Calculated properties

We ran rev-vdW-DF2 on ordered HfS0.25Se1.5Te0.25 [P3m1] and found that its calculated energy band gap is 0.0 eV.
When BaSrIrO4 [I4mm] (+1.6% biaxial strain in the (001) plane) is calculated with DFT (PBEsol), the strain perpendicular to the (001) plane is -0.877 %.
We ran DFT (PBE) on ordered BaHf0.5Ti0.5O3 [P4/mmm] (at 8 GPa) and found that its V/N is 13 Å3/atom.
When IrPd2NiGe2 [P-4m2] (+0.8% uniaxial strain along [001]) is calculated with PET-MAD-S 1.6 (machine-learned potential), the V/N is 15 Å3/atom.
We ran rev-vdW-DF2 on Ta3Pb3C4Ge2 [P3m1] (remark: doubtful) and found that its density of states within about 0.4 eV of the Fermi energy is 0.537 states/eV per atom.
When ordered In0.5Ga0.5Bi [P3m1] is calculated with PET-OMAD-S (machine-learned potential), the bulk elastic modulus is 36 GPa.
We ran DFT (PBE) on Ba2ZrTiO6 [Pmm2] (at 12 GPa) and found that its lattice parameter along the a axis is 4.048 Å, its length of lattice vector b is 8.012 Å, its c-axis lattice parameter is 4.079 Å, its ρ is 6.397 g/cm³, its average nearest-neighbour interatomic distance is 2.120 Å and its d_min(O–first shell) is 1.847 Å.
When KBiRu2O6 [Imm2] (-1.5% uniaxial strain along [001]) is calculated with SevenNet-l3i5 (machine-learned potential), the strain energy is 0.814 meV per atom and the σ (uniaxial, tension positive) is -1.429 GPa.
We ran HSE06@PBE on PbSeO3 [P21/m] (-1.6% biaxial strain in the (001) plane) and found that its calculated energy band gap is 3.9 eV. When unstrained PbSeO3 (P21/m) is measured, the band gap is 3.17 eV.
We ran DFT (PBE) on WTiC2 [P-6m2] and found that its mean magnitude of the group velocity on the Fermi surface is 5.924 10⁵ m/s.
When a sheet of In5GaTe4Se2 (+2% biaxial strain in its plane) is calculated with DFT (PBE), the electron affinity is 4.1 eV.
We ran DFT (LDA) on ordered W0.5Mo0.5S1.5Se0.5 [P3m1] (remark: doubtful: it includes the strain energy of another functional's geometry) and found that its heat of formation is -1.1 eV/atom.